DFT results

Rb2SnH5F in I4mm, tetragonal | HSE06+BSE | binding energy E_b of the lowest-energy direct exciton 0.917 eV
LuScSb in I4/mmm, tetragonal | DFT-PBEsol | density of states N(E) averaged over approximately E_F ± 0.2 eV 1.251 states/eV per atom | shear modulus (VRH average) 41.45 GPa | modulus of elasticity (Hill average) 105.4 GPa | elastic stiffness c11 110.3 GPa | elastic stiffness c12 55.23 GPa | elastic stiffness c13 52.90 GPa
Ca2TaIr4Si3 in P-4m2, tetragonal | SevenNet-0 (machine-learned potential) | elastic stiffness c44 37.13 GPa | ν_VRH 0.395 | polycrystalline longitudinal sound velocity 4.554 km/s | transverse elastic wave velocity in the polycrystal 1.898 km/s | Debye temperature derived from elastic moduli 245.1 K
Ag4Au5Zn in P2/m, monoclinic, uniaxial strain ∥ [100]: -0.5% | DFT (r2SCAN) | unit-cell parameter a 7.111 angstrom | unit-cell parameter b 2.904 angstrom | cell length c 8.481 angstrom | density 14.43 g/cm^3 | average nearest-neighbour interatomic distance 2.799 angstrom | minimum distance from Ag to its nearest neighbors 2.844 angstrom
ZnInPO in Pmc21 | DFT (r2SCAN) | unit-cell parameter a 3.886 angstrom | unit-cell parameter b 6.203 angstrom | cell length c 5.891 angstrom | density 5.312 g/cm^3 | average nearest-neighbour interatomic distance 2.156 angstrom | minimum distance from P to its nearest neighbors 2.296 angstrom
WMo2O6 in C222, orthorhombic | PBEsol+DMFT | long-time d-shell moment in the paramagnet (maximum over sites) 0.467 μB | largest instantaneous d-shell moment m_inst 1.669 μB | QP mass enhancement 1.358
Mg3Pd4Cd2 in P-3m1, trigonal, lattice fixed to that of Mg3Pd4In2 | DFT (r2SCAN) | average nearest-neighbour interatomic distance 2.736 angstrom | Cd-site bond length averaged over the 14 nearest neighbours 2.982 angstrom
NbNi2 in Fd-3m, cubic | MN15-L | density of states N(E) averaged over approximately E_F ± 0.2 eV 1.712 states/eV per atom